Computed values

Ho₃Sr₂Te₆ (space group C2/m, no. 12); r²SCAN; bulk elastic modulus 39 GPa
Cr₂O₆Te (space group P4₂/mnm, no. 136); r²SCAN; bulk elastic modulus 223 GPa